According to rev-vdW-DF2, gaseous GaC9H23N2O in the saturated vapor over solid Ga2(C7H17N2O)2(Me)4 (C7H17N2O has SMILES CN(C)CC([O-])CN(C)C) (molecular crystal, space group P-1, 1 formula unit per primitive cell, hypothetical packing copied from the In analogue, an ordered model of a disordered crystal) (remark: this method missed its lab check on differences between like compounds; melting and decomposition are ignored; this method overstates metal-organics' vapor pressures, on average over tenfold; this functional's sublimation energies depend on the pseudopotentials) has a mole fraction x at the 1 Torr vapor-pressure temperature of 1.
According to r2SCAN on HSE06 geometries, a substitutional Au atom next to a substitutional Se atom in silicon (Si) (charge +2, spin 1/2, about Cs symmetry, nucleus: Si with 4 Si at 2.35 to 2.36 Å, 3.74 Å from the atom with the most spin) has a Voronoi spin population of the atom of 0.022 electrons.
At the HSE06 on r2SCAN geometries level, an O atom (bonded to 2 In and 2 Zn; 3.00 Å from the defect) at an O vacancy holding one H (charge +1; as H on metal; the missing O was bonded to 1 In and 3 Zn; nearest metals Zn at 2.0 Å, Zn at 2.1 Å, In at 2.4 Å, Zn at 2.8 Å and Zn at 3.4 Å) in amorphous In-Zn-O with In:Zn = 1:3 (remark: such values missed their lab check; a learned potential made the glass) shows a ¹⁷O quadrupole coupling constant (C_Q) of 1.49 MHz.
According to r2SCAN+rVV10, one Kr atom in MgSiO3 (amorphous) (at one cell's bottleneck, in a ring of 2 Mg, 3 Si and 5 O atoms, centred 1.69 Å from the nearest atom of the undisturbed glass, closest contact Kr to O 2.57 Å) (remark: not checked against measurements; a learned potential made the glass; bonds of the glass change; counted from a lower form of the glass) has a gas permeation barrier, taken as the maximum insertion energy along the easiest path through the glass with respect to the free gas of 4.12 eV, an energy barrier for diffusion along the easiest path through the glass (highest point minus lowest-energy site) of 4.10 eV and a ΔE_ZPE for the barrier to permeation of 0.03 eV.
At the r2SCAN-D4//ωB97X-D3(BJ) level, the gas-phase ligand exchange Ni(tmeda)Cl2 + Al(C2H5)3 → Ni(tmeda)(C2H5)Cl + Al(C2H5)2Cl (tmeda: tetramethylethylenediamine) (remark: not checked against measurements; a ground state's spin is unsure) shows a molar reaction enthalpy ΔrH at T = 298 K of 16.6 kJ mol⁻¹.
At the HSE06 level, Mn on Ti's site in anatase TiO2 in I41/amd (net spin 2 μB at charge +1 and 3 μB at charge 0) (remark: the same atoms are lower as another defect; the spin is unsure; may be a broken-symmetry spin state; the host also self-traps holes; such energies were too low in their lab check) shows an E_opt (vertical), hole photoionization to the valence band from charge +1 of 2.07 eV.
At the r²SCAN level, N on O's site near the interface of amorphous Al2O3 on amorphous InGaZn4O7 (0.3 Å into the amorphous Al2O3 from interface 1) (remark: one site in one model; a metastable level in HSE06; the glass itself may hold the carrier; includes a wider rearrangement of the stack; the same calculation in HSE06 missed its lab check) shows a +1/0 CTL referenced to the VBM of amorphous InGaZn4O7 of 0.16 eV and a 0/-1 CTL referenced to the VBM of amorphous InGaZn4O7 of 0.52 eV.
At the r²SCAN level, an O atom (bonded to 2 In and 2 Zn; 3.19 Å from the defect) at an O vacancy holding one H (charge -1; as H on metal; the missing O was bonded to 3 Zn; nearest metals Zn at 1.7 Å, Zn at 1.7 Å, Zn at 2.8 Å, Zn at 3.1 Å and In at 3.1 Å) in amorphous In-Zn-O with In:Zn = 1:2 (remark: such values missed their lab check; a learned potential made the glass; it may ionize in a larger cell; metals trap two of the electrons, and in HSE06 such forms are almost never as stable as charge +1; includes a lasting rearrangement of the glass) shows a ¹⁷O quadrupole coupling constant (C_Q) of 2.84 MHz and an EFG asymmetry parameter η of 0.43.
At the B3LYP-D4/C-PCM level, the aqueous cleavage of the Si-N bond of Si(OH)3-NHSiH3 (a cluster model of silicon nitride) by OH⁻ (no further explicit waters, etchant at 1 mol/L, associative path) (remark: this method missed its lab check; with so few waters the barrier may be far off; ωB97M-V's Si-N barriers are far below those from measured etch rates) shows an increase in Gibbs energy at 25 °C across the pair of points setting the barrier in ωB97M-V of 92.7 kJ mol⁻¹.
According to r²SCAN, Ti replacing Al in aluminum arsenide (AlAs) (μ_tot(q = 0) = 1 μB, μ_tot(q = -1) = 2 μB) (remark: this method missed its lab check) has a (0/-) thermodynamic transition level above the valence band edge of 1.54 eV and a (0/-) thermodynamic transition level below the conduction band edge of 0.27 eV.
According to PBEsol on rescaled r2SCAN geometries, a free-standing 0.44 nm diameter [110] nanowire of Mo3Al in Pm-3n (7 atoms per repeat, as Al2Mo5, 300 K, current along the wire) (remark: not checked against measurements; functionals differ widely on its moments; very sensitive to the Fermi level) has a ballistic conductance of 0.520 G₀, a Sharvin conductance per unit cross section GSh/A of 0.269 ×10¹⁵ S/m², a ratio of ballistic conductance per cross-sectional area to that of the bulk of 0.554, an electrical conductivity normalized to the bulk value for the same constant relaxation time of 0.215 and a proportion of the ballistic conductance G_bal in the spin channel with the higher transmission of 83 %.
According to PBEsol with a finer k-mesh on r2SCAN+rVV10 geometries, the short-circuited W(110)/Pca2_1-Hf0.5Zr0.5O2(001)/W(110) heterostructure (8 cation planes thick, ordered alloy, bcc W strained to fit the film, abrupt single-domain model, polarization counted from cubic fluorite, with Al in place of all the outermost cations and 1/2 O removed for each outermost cation at its top interface, at the bottom electrode) (remark: the same calculation in r2SCAN+rVV10 missed its lab check; includes any change in the interface's bonding) has a ΔΦB for electrons (P away from electrode − P toward electrode) of -0.48 eV.
At the HSE06 ΔSCF on r2SCAN geometries level, an O atom (of a hydroxyl; neighbours Zn at 1.96 Å (which has 5 O), Ga at 2.07 Å (4 O), Zn at 2.09 Å (4 O); H at 0.995 Å; 1.0 Å from the defect) at interstitial H (charge -1; as a hydroxyl; nearest metals Zn at 2.4 Å, In at 2.6 Å, Ga at 2.6 Å, Ga at 2.6 Å and Zn at 2.7 Å) in amorphous mixed oxide of indium, gallium and zinc in the atomic proportions 1:3:6 (remark: a learned potential made the glass; metals trap two of the electrons, and in HSE06 such forms are almost never as stable as charge +1; without the cell's charged background, about 0.2 eV higher per unit of positive charge) shows a core-electron binding energy shift ΔCEBE of O 1s from the O mean in the defect-free film of 0.84 eV.
According to harmonic transition-state theory on optB88-vdW//rev-vdW-DF2, the reaction BH2OC(CF3)(CHC(CF3)(O))* → hfac* + BH2* on Ru(0001) (hfac: hexafluoroacetylacetonate) (remark: the same calculation in rev-vdW-DF2 missed its lab check on barriers; a lower, chelated state may have been missed) has a log10 of the rate constant of the forward reaction in s⁻¹ at 200 °C of 5.6, a log10 of the rate constant of the forward reaction in s⁻¹ at 300 °C of 6.9 and a log10 of the rate constant of the forward reaction in s⁻¹ at 400 °C of 7.8.
At the r²SCAN level, antipolar orthorhombic (Pbca) HfO2 with Sc on 6.25% of the cation sites and compensating vacancies on 1.56% of the O sites (clamped to the polar phase's (111) plane at -3% biaxial strain, in its own lowest orientation, one quasi-random Hf30Sc2O63 cell) (remark: not checked against measurements) shows a calculated electronic band gap (counting any defect levels) of 4.14 eV.
According to r²SCAN, a Zn atom (bonded to 4 O at 1.92 to 2.14 Å) in amorphous Ga-Zn-O with Ga:Zn = 1:1 (defect-free quenched configuration #4) (remark: such values missed their lab check; a learned potential made the glass) has a ⁶⁷Zn NMR quadrupolar coupling parameter C_Q of 30.9 MHz and an EFG asymmetry parameter η of 0.13.
According to optB86b-vdW on r2SCAN geometries, Ir replacing Ni in dinickel silicide (Ni2Si) in Pnma, no. 62 (most stable of the symmetry-inequivalent sites) (remark: not checked against measurements) has an Ir impurity formation energy, referenced to bulk Ir and bulk Ni of 0.08 eV.
According to HISS, hydrogen interstitial (H_i) in amorphous In-Sn oxide with In:Sn = 9:1 (average of all samples) (remark: a learned potential made the glass; not checked against measurements) has a (+1/-1) CTL below the CBM (minimum-energy site for each charge, hydridic H only at -1) of -1.10 eV.
At the PBE0-D3(BJ)//ωB97X-D3(BJ) level, an intermediate formed when RuHF4 undergoes gas-phase ligand exchange with BH3 to yield RuH2F3 and BH2F (quartet, with both the old and the new bonds) (remark: not checked against measurements) shows a relative enthalpy ΔH at 298 K (isolated reactants taken as zero) of -91.6 kJ mol⁻¹.
According to rev-vdW-DF2, an ordered monolayer of the phosphonic acid C11H26NO3P (R-PO(OH)2 → RPO3H* + ½ H2, R = 11-aminoundecyl) on clean W(110) (4.04 molecules per square nanometre, with 2 in the computational cell) (remark: this kind of calculation missed its lab check) has a monolayer thickness (top atom of the uncoated surface to top atom of the molecules, excluding H) of 14.4 Å.
At the HSE06 on r2SCAN geometries level, substitutional Bi on the As site at a perfect screw dislocation in gallium arsenide (GaAs) in F-43m, no. 216 (Burgers vector 1/2⟨110⟩, line along ⟨110⟩, core structure: glide set, reconstructed with a double period, one defect per 16.0 Å of line) (remark: the same calculation in r2SCAN missed its lab check in Si) shows a binding energy to the dislocation (positive = attractive) at a Fermi level 0.17 eV above the VBM of 0.51 eV and a binding energy to the dislocation (positive = attractive) at a Fermi level 1.16 eV above the VBM of 0.56 eV.
At the r²SCAN level, W on Ga's site with added H near the interface of amorphous Al2O3 on β-Ga2O3(-201) (7.0 Å from interface 1 on the β-Ga2O3 side) (remark: one site in one model; not checked against measurements) shows a binding energy of H relative to a free H atom (positive if bound), charge state 0 before and after binding of 1.39 eV.
At the r2SCAN+rVV10 level, Hf0.5Zr0.5O2 in the antipolar Pbca structure, dual-substituted on the cation sublattice with 6.25% Ba and 12.5% Nb (stress-free, Hf13Zr13Nb4Ba2O64 SQS supercell, one configuration) shows a volume per cation of 33.91 Å3.
According to transition-state theory on r2SCAN+rVV10, the reaction O-H* + ZrBr4 → O-ZrBr3* + HBr (first ligand exchange) on hydroxylated monoclinic-phase HfO2(-111) at 2.3 terminal plus 2.3 bridging OH per nm² (simulation box cross-sectional area: 1.31 nm2) (remark: this method missed its lab check on barriers; a barrierless path may exist; a higher saddle may lie on the way; a lower path may exist; other bonds change too; the products lie above the transition state) has a base-10 logarithm of the forward reaction rate constant (s⁻¹) from the adsorbed complex at 100 °C of -3.9, a base-10 logarithm of the forward reaction rate constant (s⁻¹) from the adsorbed complex at 200 °C of -0.2, a base-10 logarithm of the forward reaction rate constant (s⁻¹) from the adsorbed complex at 300 °C of 2.2 and a base-10 logarithm of the forward reaction rate constant (s⁻¹) from the adsorbed complex at 400 °C of 3.9.